atomic Si coadsorbed with 7.1 preadsorbed SiCl per nm² on Mo(110), 1.12 nm² cell
functional: optB88-vdW//rev-vdW-DF2
remark: the same calculation in rev-vdW-DF2 missed its lab check on clean surfaces
E_f (vs. SiH4(g), H2(g)): 0.30 eV
weakening of adsorption relative to the clean surface (positive if weaker): 1.35 eV

F at an interstitial site in a-In2O3, at a site where it rests at charge -1 as a fluoride ion, with F bonded to In at 2.23 Å, In at 2.40 Å, In at 2.41 Å, In at 2.58 Å, Fermi level at the conduction band minimum, against ½F2
functional: HSE06
remark: a learned potential made the glass; not checked against measurements; one site in one model
charged-state formation energy (q = -1): -3.30 eV

CH3C(CH)NH2 adsorbed on the Co(0001) surface
functional: RPBE//rev-vdW-DF2
remark: the same calculation in rev-vdW-DF2 missed its lab check
formation energy relative to CH4(g), NH3(g) and H2(g): 3.80 eV

Cl on O's site in amorphous In-Ga-Zn oxide (In:Ga:Zn = 10:1:1), at an O site originally bonded to Ga at 1.86 Å, Ga at 1.87 Å, Zn at 1.97 Å, Fermi level at the conduction band minimum, against ½Cl2 and ½O2
functional: HSE06 (relaxed in HSE06)
remark: a learned potential made the glass; not checked against measurements; one site in one model; includes a lasting rearrangement of the glass
charged-state formation energy (q = +1): 0.95 eV

CH adsorbed on Ir(111) precovered with 15.5 Zn per nm², 1.03 nm² cell
functional: RPBE//rev-vdW-DF2
remark: the same calculation in rev-vdW-DF2 missed its lab check on clean surfaces
E_f (vs. CH4(g), H2(g)): 3.17 eV
weakening of adsorption relative to the clean surface (positive if weaker): 2.35 eV

CH3CH2C adsorbed on the (110) facet of tetragonal-phase MoSi2 terminated by molybdenum and silicon
functional: optB88-vdW//rev-vdW-DF2
remark: the same calculation in rev-vdW-DF2 missed its lab check
E_f (vs. CH4(g), H2(g)): 1.43 eV

N on O's site in amorphous Ga-Zn oxide (Ga:Zn = 5:1), at an O site originally bonded to Ga at 1.85 Å, Ga at 1.85 Å, Ga at 1.89 Å, Fermi level at the conduction band minimum, against ½N2 and ½O2
functional: HSE06 (relaxed in HSE06)
remark: a learned potential made the glass; not checked against measurements, and a related check on crystals missed; one site in one model
charged-state formation energy (q = +1): 5.42 eV
charged-state formation energy (q = 0): 4.75 eV
charged-state formation energy (q = -1): 2.91 eV

BBB adspecies on the Al termination of CuAl2(001) (theta phase)
functional: optB88-vdW//rev-vdW-DF2
remark: the same calculation in rev-vdW-DF2 missed its lab check
E_f (vs. BH3(g), H2(g)): -1.28 eV

AlI2 adsorbed on Al-terminated Al3Ti(110)
functional: rev-vdW-DF2
remark: this method missed its lab check
formation energy with Al(s), HI(g) and H2(g) as reference states: -3.59 eV

a Si vacancy near the interface of pseudomorphic Si0.75Ge0.25 on Si(001), 4.8 Å into the Si0.75Ge0.25 from interface 1, at a site bonded to 4 Si, Fermi level at the VBM of Si0.75Ge0.25, against Si
functional: HISS
remark: one site in one model; a nearby site is lower; a lower state of another sort isn't counted; includes a wider rearrangement of the stack; not checked against measurements
ΔHf (q = -1): 4.98 eV

interstitial O in amorphous InGaZnO4 (cooling rate of 270 × 10¹² K/s), at a site where it rests at charge 0 as a peroxide ion, with O bonded to In at 2.18 Å, In at 2.21 Å, and O bonded to In at 2.11 Å, Fermi level at the conduction band minimum, against ½O2
functional: DD-PBE0
remark: a learned potential made the glass; not checked against measurements, and a related check on crystals missed; a single hole may be bound too weakly; one site in one model
charged-state formation energy (q = -1): 0.25 eV

interstitial Cl in amorphous Ga-Zn-O with an Ga/Zn atomic ratio of 1/5, at a site where it rests at charge -1 as a chloride ion, with Cl bonded to Zn at 2.33 Å, Zn at 2.59 Å, Fermi level at the conduction band minimum, against ½Cl2
functional: HSE06 (relaxed in HSE06)
remark: a learned potential made the glass; not checked against measurements; one site in one model
charged-state formation energy (q = -1): -1.58 eV

N_O in amorphous In-Ga-Zn-O (In:Ga:Zn = 5:1:6), at an O site originally bonded to Ga at 1.84 Å, In at 2.06 Å, In at 2.16 Å, Fermi level at the conduction band minimum, against ½N2 and ½O2
functional: r2SCAN
remark: a learned potential made the glass; not checked against measurements, and a related check on crystals missed; one site in one model
charged-state formation energy (q = +1): 5.60 eV
charged-state formation energy (q = -1): 4.23 eV

CCHC adsorbed on O-precovered Rh(111) with 7.9 O atoms per nm², 1.01 nm² cell
functional: RPBE//rev-vdW-DF2
remark: the same calculation in rev-vdW-DF2 missed its lab check on clean surfaces; the layer rearranges into a higher form than its reference, and a lower one may exist; the search may have missed a lower arrangement of the layer
E_f (vs. CH4(g), H2(g)): 6.78 eV
weakening of adsorption relative to the clean surface (positive if weaker): 1.89 eV

SiH2Cl adsorbed on Cu(111)
functional: rev-vdW-DF2
remark: this method missed its lab check
formation energy relative to SiH4(g), HCl(g) and H2(g): -1.37 eV

C2H5 surface species on a CoSi2(111) slab with silicon termination
functional: RPBE//rev-vdW-DF2
remark: the same calculation in rev-vdW-DF2 missed its lab check
E_f (vs. CH4(g), H2(g)): 1.38 eV

F on O's site in amorphous Ga-Zn oxide (Ga:Zn = 1:1), at an O site originally bonded to Ga at 1.92 Å, Ga at 1.96 Å, Zn at 2.00 Å, Zn at 2.21 Å, Fermi level at the conduction band minimum, against ½F2 and ½O2
functional: r2SCAN
remark: a learned potential made the glass; not checked against measurements; one site in one model
charged-state formation energy (q = +1): -0.49 eV

Ta(CH3)F4 surface species on an Al3Ta(110) slab with aluminum termination
functional: RPBE//rev-vdW-DF2
remark: the same calculation in rev-vdW-DF2 missed its lab check; some starts fell apart, so it may be short-lived
formation energy referenced to solid Ta and gas-phase CH4, HF and H2: -4.03 eV

F_O in amorphous In-Ga-Zn-O (In:Ga:Zn = 3:2:1), at an O site originally bonded to Ga at 1.88 Å, Zn at 2.15 Å, In at 2.17 Å, Ga at 2.25 Å, Fermi level at the conduction band minimum, against ½F2 and ½O2
functional: r2SCAN
remark: a learned potential made the glass; not checked against measurements; one site in one model
charged-state formation energy (q = +1): -1.09 eV
charged-state formation energy (q = -1): 0.02 eV

Co(PF3)3 on the Co/Si-terminated (100) surface of CoSi
functional: rev-vdW-DF2
remark: this method missed its lab check; some starts fell apart, so it may be short-lived
formation energy referenced to solid Co and gas-phase HF, PH3 and H2: -7.50 eV

COOH on the Al/Ir-terminated (110) surface of IrAl
functional: RPBE//rev-vdW-DF2
remark: the same calculation in rev-vdW-DF2 missed its lab check
formation energy relative to H2O(g), CH4(g) and H2(g): 1.60 eV

Al(acac) adsorbed on Ru(0001), acac: acetylacetonate
functional: optB88-vdW//rev-vdW-DF2
remark: the same calculation in rev-vdW-DF2 missed its lab check
formation energy referenced to solid Al and gas-phase CH4, H2O and H2: 1.65 eV

N2 molecule at an interstitial site in amorphous InGaZnO with an In:Ga:Zn ratio of 1:1:2, mean over sites beside voids, Fermi level at the conduction band minimum, against N2 gas
functional: HSE06 (relaxed in HSE06)
remark: a learned potential made the glass; not checked against measurements; without dispersion
charged-state formation energy (q = 0): 1.13 eV

SiClOCH(CH2N(CH3)2)(CH3) adsorbed on Ni/Si-terminated NiSi(111)
functional: optB88-vdW//rev-vdW-DF2
remark: the same calculation in rev-vdW-DF2 missed its lab check
formation energy (against CH4(g), NH3(g), H2O(g), SiH4(g), HCl(g) and H2(g)): 0.90 eV

orthorhombic Mo2C (No. 60), neutral Mo monovacancy (VMo)
functional: r2SCAN
remark: not checked against measurements
formation energy relative to bulk Mo: 2.52 eV

a vacancy of Ti in amorphous Ti42C17N41, mean over sites
functional: RPBE on r²SCAN geometries
remark: not checked against measurements; a learned potential made the glass; sites were chosen for an easy hop of the host's atom
E_f (vs. bulk Ti): 3.21 eV

SiOH on tetragonal WSi2(112) with Si termination
functional: rev-vdW-DF2
remark: this method missed its lab check
formation energy relative to H2O(g), SiH4(g) and H2(g): -0.96 eV

Ti(N(CH3)2)2(NH3) adsorbed on N/Ti-terminated TiN(100)
functional: r²SCAN+rVV10//rev-vdW-DF2
remark: the same calculation in rev-vdW-DF2 missed its lab check
formation energy referenced to solid Ti and gas-phase CH4, NH3 and H2: 0.95 eV

cyclo[CH(Si)CHCHCHCH] adsorbed on Si-terminated PtSi(011) (axes b < a < c)
functional: optB88-vdW//rev-vdW-DF2
remark: the same calculation in rev-vdW-DF2 missed its lab check
formation energy relative to SiH4(g), CH4(g) and H2(g): 4.67 eV

Ni(cyclo[CCHCHCHCH])(NO) adsorbed on Ni(111)
functional: RPBE//rev-vdW-DF2
remark: the same calculation in rev-vdW-DF2 missed its lab check; a ligand is bound by another atom than usual
ΔE_form, energy zero set by solid Ni and CH4, NH3, H2O and H2 gases: 9.63 eV

CH3CH/β-Mo2N(001) (mixed Mo/N termination)
functional: rev-vdW-DF2
remark: this method missed its lab check
E_f (vs. CH4(g), H2(g)): 1.08 eV

SiOH surface species on a Mo3Si(110) slab with silicon termination
functional: r²SCAN+rVV10//rev-vdW-DF2
remark: the same calculation in rev-vdW-DF2 missed its lab check
formation energy relative to H2O(g), SiH4(g) and H2(g): -1.41 eV